Calculated properties

When rutile TiO2 with 1 Ge for Ti in 8 formula units ((101) film clamped to the lattice of SnO2, space group P1) is calculated with r²SCAN+rVV10 (remark: not checked against measurements), the mean bond length of Ti is 1.944 Å, the shortest bond of Ti is 1.847 Å, the effective coordination number of Ti is 5.2, the largest displacement of Ti from its ideal site is 0.21 Å, the mean bond length of Ge is 1.905 Å and the shortest bond of Ge is 1.868 Å.